DFT results

RbKBr<sub>2</sub>F<sub>2</sub> (#63), +1.5% (100) biaxial strain by r2SCAN => distance from fluorine to the furthest atom in its first coordination sphere 2.850 Å, perpendicular strain ε<sub>⊥</sub> along the (100) normal -0.948 %
Ag<sub>2</sub>ScF<sub>5</sub> (#71), at 6 GPa by r2SCAN => distance from fluorine to the furthest atom in its first coordination sphere 1.996 Å, ΔV/V<sub>0</sub> -8.271 %
Ca<sub>5</sub>B<sub>3</sub>O<sub>9</sub>F (#8), at 2 GPa by r2SCAN => distance from fluorine to the furthest atom in its first coordination sphere 2.427 Å, ΔV/V<sub>0</sub> -1.972 %
FrAgF<sub>5</sub> (#12), +1% (010) biaxial strain by r2SCAN => distance from fluorine to the furthest atom in its first coordination sphere 2.105 Å, perpendicular strain ε<sub>⊥</sub> along the (010) normal -0.161 %